Calculated properties

Crystal; Symmetry; System; Method; Remark; Result
an extra Co atom in amorphous LaAlO3; -; charge +2, mean over cells; DFT-r2SCAN; a learned potential made the glass; "Bader charge of Co (at the transition state of migration) 1.19 e; net spin moment (at the transition state of migration) 3 μB; distance from Co to its nearest atom (at the transition state of migration) 1.81 Å; strain energy of the glass (at the transition state of migration) 4.56 eV"
IrO2; P42/mnm, tetragonal; Co_i defect; DFT-r2SCAN; -; "Bader charge of Co 1.16 e; magnetic moment of Co 2.17 μB; relaxation volume 10.6 Å³; shortest Co-O distance 1.92 Å; shortest Co-Ir distance 2.49 Å"